{"compound": "Ni5SnSiP3", "space_group": "Cmc21", "method": "r2SCAN meta-GGA", "volume [Å³/atom]": 13.1}
{"compound": "CoF2", "space_group": "C2/m", "experimental value": "CoF2 (P42/mnm): formation enthalpy = -2.32 eV/atom (298.15 K)", "method": "r2SCAN+U", "formation energy per atom [eV per atom]": -2.32}
{"compound": "HgCd4O5", "space_group": "C2", "method": "r2SCAN meta-GGA", "net spin moment [μB per atom]": 0.00}
{"compound": "HfZrCo4", "space_group": "F-43m", "method": "r2SCAN meta-GGA", "density [g/cm^3]": 10.14, "ΔE vs. competing phases [meV per atom]": 37, "crystal binding energy relative to isolated atoms [eV per atom]": 5.40, "D(EF) [per eV per atom]": 0.51}
{"compound": "BaSrHf2O6", "space_group": "Imm2", "method": "G0W0 from r2SCAN (with r2SCAN's spin-orbit coupling added)", "calculated G0W0+SOC direct band gap [eV]": 6.06, "calculated difference between the direct and fundamental band gaps (G0W0+SOC) [eV]": 0.04}
{"compound": "BaMgHgSb2", "space_group": "P3m1", "method": "DFT (PBE)", "formation energy per atom [eV per atom]": -0.61}
{"compound": "FeTiN2", "space_group": "R-3m", "method": "r2SCAN meta-GGA", "density [g/cm^3]": 5.74, "ΔE vs. competing phases [meV per atom]": 46, "crystal binding energy relative to isolated atoms [eV per atom]": 5.73, "D(EF) [per eV per atom]": 0.28}
{"compound": "KZn4As3", "space_group": "R-3m", "method": "r2SCAN+rVV10", "volume [Å³/atom]": 21.4}
{"compound": "NaAuSn", "space_group": "Pnma", "method": "r2SCAN meta-GGA", "density [g/cm^3]": 8.06, "ΔE vs. competing phases [meV per atom]": -35, "crystal binding energy relative to isolated atoms [eV per atom]": 2.96, "D(EF) [per eV per atom]": 0.23}
{"compound": "Pd3Ga", "space_group": "Pnma", "method": "DFT (PBE)", "density [g/cm^3]": 10.62, "ΔE vs. competing phases [meV per atom]": 11, "crystal binding energy relative to isolated atoms [eV per atom]": 3.92, "D(EF) [per eV per atom]": 0.53}
{"compound": "Ho3Pt2Si3", "space_group": "Cmcm", "method": "DFT (PBE)", "volume [Å³/atom]": 19.4}
{"compound": "KAgHgS2", "space_group": "I-4m2", "method": "r2SCAN meta-GGA", "density [g/cm^3]": 5.61, "ΔE vs. competing phases [meV per atom]": 86, "crystal binding energy relative to isolated atoms [eV per atom]": 2.56}
{"compound": "Zn2Mn3O8", "space_group": "C2/m", "method": "DFT (PBE)", "net spin moment [μB per atom]": 0.00}
{"compound": "TlNi2Se3", "space_group": "P-6m2", "method": "r2SCAN meta-GGA", "largest atomic magnetic moment [μB]": 0.95, "magnetization [T]": 0.00, "unsigned degree of spin polarisation at EF [%]": 0.0, "E(lowest non-FM order) − E(FM) [meV per magnetic atom]": -100}
{"compound": "Ca3Mn2Bi2Te2", "space_group": "R-3m", "method": "r2SCAN meta-GGA", "net spin moment [μB per atom]": 0.00}
{"compound": "Pb2Tm2Te3S2", "space_group": "R-3m", "method": "r2SCAN meta-GGA", "volume [Å³/atom]": 29.5}